(11-20)-oriented wurtzite SiGe surface, 3.9 Å layer with hydrogen surface passivation by rev-vdW-DF2 (remark: doubtful: it includes the strain energy of another functional's geometry) => excess energy per unit surface area vs. the bulk and free H2 molecules 0.348 J/m^2